First-principles data

* ordered Mg0.4Cd0.6S0.4Se0.6 (space group Cm), copper atom occupying a magnesium lattice site (next to 1 S and 3 Se), 1 out of 6: PBEsol+SOC (remark: doubtful) total spin moment ms of the cell 0.367 μ_B, maximum local spin moment 0.130 μ_B, largest magnitude of the atomic orbital moment μL 0.011 μ_B
* copper(I) tetracyanoborate (space group P-43m), selenium atom occupying a nitrogen lattice site, 1 out of 16: r2SCAN0 total spin moment ms of the cell 1 μ_B, maximum local spin moment 0.437 μ_B
* Ba3InS4Cl (space group I4/mcm), neutral chlorine on the sulfur site, periodic cell with 36 atoms: DFT (r2SCAN) total spin moment ms of the cell 1 μ_B, maximum local spin moment 0.212 μ_B
* Sc2Ga3AlN6 (space group P2/m), neutral gallium vacancy (site 2 of 2), periodic cell with 24 atoms: PBEsol+SOC (remark: doubtful: the moment doesn't fit the electron count, so bands are partly filled on this k-mesh) total spin moment ms of the cell 2.539 μ_B, maximum local spin moment 0.259 μ_B, largest magnitude of the atomic orbital moment μL 0.001 μ_B
* ordered Hf2.5Zr0.5N2O3 (space group Cm), fluorine atom occupying an oxygen lattice site (site 2 of 6), F doping level: 8.33%: DFT (PBEsol) (remark: doubtful) total spin moment ms of the cell 0.118 μ_B, maximum local spin moment 0.017 μ_B
* MoWO6 (space group P4mm), neutral F interstitial, 32-atom cell: DFT (PBEsol) (remark: doubtful: the moment doesn't fit the electron count, so bands are partly filled on this k-mesh) total spin moment ms of the cell 0.778 μ_B, maximum local spin moment 0.457 μ_B
* Na2PtTe2 (space group Cmc2_1), arsenic atom occupying a tellurium lattice site (5-fold site), 1 out of 12: r2SCAN+rVV10 total spin moment ms of the cell 1 μ_B, maximum local spin moment 0.274 μ_B
* MgSc2VO6 (space group P1), neutral oxygen vacancy (site 1 of 6), periodic cell with 30 atoms: optPBE-vdW total spin moment ms of the cell 5 μ_B, maximum local spin moment 1.656 μ_B
* CoTeI, neutral tellurium on the iodine site in a sheet, periodic cell with 36 atoms: WC (remark: doubtful) total spin moment ms of the cell 0.018 μ_B, maximum local spin moment 0.006 μ_B
* CuAu-ordered CuInS2 (space group P-4m2), Se substituting for In, 1 in 8: MS-PBEl total spin moment ms of the cell 0.999 μ_B, maximum local spin moment 0.171 μ_B
* tetragonal lead(II) titanate (space group P4mm), gold atom occupying a titanium lattice site, 1 out of 8: AK13 total spin moment ms of the cell 0.999 μ_B, maximum local spin moment 0.595 μ_B
* Ba2WO5 (space group Pnma), gold atom occupying a tungsten lattice site, 1 out of 4: DFT (r2SCAN) total spin moment ms of the cell 1 μ_B, maximum local spin moment 0.190 μ_B
* Zn3MoN4 (space group Pmn2_1), oxygen atom occupying a nitrogen lattice site (site 2 of 3), 1 out of 16: vdW-DF-cx total spin moment ms of the cell 0.903 μ_B, maximum local spin moment 0.309 μ_B
* K5CoSeO2 (space group P4/mmm), neutral cobalt vacancy, periodic cell with 36 atoms: r2SCAN+rVV10 total spin moment ms of the cell 7 μ_B, maximum local spin moment 1.944 μ_B
* In6AlP2As5 (space group Cm), neutral indium on the phosphorus site (next to 4 In), periodic cell with 42 atoms: BEEF-vdW (remark: doubtful: the moment doesn't fit the electron count, so bands are partly filled on this k-mesh) total spin moment ms of the cell 0.933 μ_B, maximum local spin moment 0.119 μ_B
* disilver dichromate (space group C2/m), vanadium atom occupying a chromium lattice site, 1 out of 6: r2SCAN+rVV10 (remark: doubtful: the moment doesn't fit the electron count, so bands are partly filled on this k-mesh) total spin moment ms of the cell 0.573 μ_B, maximum local spin moment 0.119 μ_B
* Mo2STe3 (space group P3m1), neutral O interstitial, 36-atom cell: DFT (r2SCAN) (remark: doubtful) total spin moment ms of the cell 0.176 μ_B, maximum local spin moment 0.031 μ_B
* Na2MgZrSe4 (space group P2/m), neutral Mg vacancy, 32-atom cell: BEEF-vdW (remark: doubtful) total spin moment ms of the cell 0.148 μ_B, maximum local spin moment 0.018 μ_B
* Mg6CoSn2 (space group P-62m), neutral tin on the magnesium site (13-fold site), periodic cell with 27 atoms: DFT (PBEsol) (remark: doubtful) total spin moment ms of the cell 1.668 μ_B
* Sn4Ge5Si7 (space group P3m1), neutral Si vacancy (site 2 of 7), 48-atom cell: DFT (PBEsol) (remark: doubtful: the moment doesn't fit the electron count, so bands are partly filled on this k-mesh) total spin moment ms of the cell 0.743 μ_B, maximum local spin moment 0.083 μ_B
* CuPN2 (space group I-42d), platinum atom occupying a copper lattice site, 1 out of 8: DFT (PBEsol) total spin moment ms of the cell 0.998 μ_B, maximum local spin moment 0.425 μ_B
* silver vanadium oxide (space group P-1), zirconium atom occupying a vanadium lattice site (site 2 of 2), 1 out of 8: DFT (r2SCAN) total spin moment ms of the cell 1 μ_B, maximum local spin moment 0.430 μ_B
* Mo2Rh5Co (space group Amm2), neutral nitrogen at an interstitial site, periodic cell with 32 atoms: DFT (PBEsol) (remark: doubtful) total spin moment ms of the cell 1.454 μ_B
* K2SrSnCl6 (space group R3), neutral strontium on the potassium site (site 1 of 2), periodic cell with 30 atoms: TASK total spin moment ms of the cell 1 μ_B, maximum local spin moment 0.456 μ_B